DFT results

Hg$_{4}$S$_{3}$Se in P3m1 / LDA+U / mean atomic volume: 25.5 Å³ per atom